Simulation summary

r2SCAN+D4 gives the wurtzite LiCl(112̄0) surface (9.8 Å thin film) a conduction band minimum below the vacuum level of 1.3 eV.
PW91 gives a sheet of 3R-WS2 [R3m] (1 layer) a conduction band minimum below the vacuum level of 3.8 eV.
HSE06@PBE predicts that the B3 MgSe(110) surface (6.3 Å thin film) has a conduction band minimum below the vacuum level of 3.1 eV.
DFT (r2SCAN) gives the (010) surface of K2PdO2 [Immm] (10.5 Å film) a conduction band minimum below the vacuum level of 1.6 eV.
DFT-PBE gives the wurtzite InN(101̄0) surface (12.3 Å thin film) a conduction band minimum below the vacuum level of 4.9 eV. Experiment gives InN (P63mc) an electron affinity of 5.8 eV.
DFT (r2SCAN) gives the GaAlP₂(112̄0) surface [R3m, no. 160] (3.9 Å thin film) a conduction band minimum below the vacuum level of 3.7 eV.
PBE+SOC gives the zinc blende GaAs(110) surface [F4̄3m, no. 216] (4.0 Å thin film) a conduction band minimum below the vacuum level of 3.5 eV. When it is measured, the electron affinity is 4.07 eV (single crystal, (110) face, photoelectric threshold minus gap).
DFT (LDA) predicts that a sheet of 4H-SnS2 [P63mc] (2 layers) has a conduction band minimum below the vacuum level of 5.6 eV. Experiment gives SnS2 (P-3m1) an electron affinity of 4.16 eV (single crystal, 300 K, slight surface contamination, possible band bending, XPS and IPES).